When diffusion of Ir through the fcc Rh lattice is calculated with RPBE (remark: the same calculation in r2SCAN missed its lab check), the Em of the substitutional Ir–Rh vacancy pair is 2.12 eV.